Formula; System; Functional; Remark; Result
Si(111) with one Cl on each top Si atom; "etch step (*Si)2SiCl2 + F(g) → (*Si)SiCl2F + *Si• (F• breaking the Si-Si back bond; once the site has reacted with 1 Cl2), 1.15 nm² cell"; r²SCAN+rVV10; "an adsorbed atom starts beneath the surface; includes the strain of a crowded layer; other bonds change too"; reaction ZPE change, ΔZPE_rxn (product minus separated reactants) 0.06 eV
amorphous SiO2 with 4.1 Si-CH3 per nm²; etch step (*O)3Si(CH3) + HF(g) + H2O(g) → (*O)2SiF(CH3) + *OH + H2O(g) (HF breaking the Si-O back bond, with H2O as the proton's relay), at the Si that starts bonded to O at 1.62, O at 1.64, O at 1.67 and C at 1.85 Å, whose 1.62 Å bond breaks, 1.45 nm² cell; r²SCAN+rVV10; "may include the release of crowding strain; one patch of a glass that a learned potential made; one site of one small amorphous model"; ZPE correction to the reaction energy (separated reactants → separated products) 0.08 eV
otherwise Cl-covered Si(001)-(2×1) with SB steps (rebonded); reaction Cl* + H* → HCl(g) (recombinative desorption) at two neighbouring rebonded atoms at a step's foot (Si-Cl and Ge-H), 4.73 nm² cell; r²SCAN+rVV10; -; zero-point vibrational energy (ZPVE) correction to the reaction energy for forming the separated products -0.07 eV